First-principles data

WC predicts that HfNiGe (space group F-43m) (-1.2% equibiaxial strain in (001)) has a m_h* (harmonic average over directions) of 0.529 m0, a ΔE vs. the undeformed cell of 4.611 meV/atom and a mean biaxial stress (tension positive) of -3.715 GPa.
GGA-PBEsol gives La2Se2S (space group P-3m1) (remark: doubtful: it relaxed to a cell whose proportions differ from the given one's by over 8%) a m_h* (harmonic average over directions) of 0.585 m0, a Voigt–Reuss–Hill shear modulus of 11.99 GPa, an E_VRH of 33.65 GPa, an elastic stiffness c11 of 85.77 GPa and an elastic stiffness c12 of 63.39 GPa.
PBEsol+D3 gives cristobalite-type BPO4 (space group I-4) (+3% biaxial strain in the (100) plane, other dimensions held) a m_h* (harmonic average over directions) of 4.180 m0, a ΔE vs. the undeformed cell of 12.00 meV/atom and a mean biaxial stress (tension positive) of 6.163 GPa.
DFT-LDA gives alpha-Li2O a m_h* (harmonic average over directions) of 1.316 m0.
PBE+D3 gives CaF2 (space group Fm-3m) a m_h* (harmonic average over directions) of 2.020 m0.
GGA-PBE gives La2O2Te (space group I4/mmm) (+4.5% biaxial strain in the (001) plane, other dimensions held) a m_h* (harmonic average over directions) of 0.568 m0.
WC gives Ca2PBr (space group R-3m) a m_h* (harmonic average over directions) of 0.669 m0.
GGA-PBEsol gives BeHgS2 (space group R3m) a m_h* (harmonic average over directions) of 0.322 m0, a Voigt–Reuss–Hill shear modulus of 28.73 GPa, an E_VRH of 75.86 GPa, an elastic stiffness c11 of 94.83 GPa and an elastic stiffness c12 of 43.38 GPa.
GGA-PBE predicts that cubic BN (+0.5% equibiaxial strain in (111)) has a m_h* (harmonic average over directions) of 0.522 m0, a ΔE vs. the undeformed cell of 0.938 meV/atom and a mean biaxial stress (tension positive) of 4.987 GPa.
r2SCAN meta-GGA predicts that NaCl-type MgSe (uniaxial strain ∥ [110]: -1.5%) has a m_h* (harmonic average over directions) of 0.400 m0, a ΔE vs. the undeformed cell of 1.735 meV/atom and a uniaxial normal stress (compression negative) of -1.814 GPa.
DFT-LDA predicts that Ca2ZnN2 (space group I4/mmm) (+1.6% biaxial strain in the (001) plane) has a m_h* (harmonic average over directions) of 0.767 m0.
DFT-LDA gives cubic antiperovskite Ca3NBi a m_h* (harmonic average over directions) of 0.102 m0.
DFT-LDA predicts that ScAl2N3 (space group I-4m2) (remark: doubtful) has a m_h* (harmonic average over directions) of 1.742 m0.
WC gives HfSiO4 (space group I41/amd) (pressure: 12 GPa) (remark: doubtful) a m_h* (harmonic average over directions) of 2.086 m0.
GGA-PBEsol predicts that KSnP (space group P63mc) has a m_h* (harmonic average over directions) of 0.383 m0, a Voigt–Reuss–Hill shear modulus of 20.03 GPa, an E_VRH of 49.55 GPa, an elastic stiffness c11 of 67.97 GPa and an elastic stiffness c12 of 20.34 GPa.
DFT-LDA predicts that ZnSiN2 (space group P3m1) (pressure: 3 GPa) has a m_h* (harmonic average over directions) of 0.710 m0.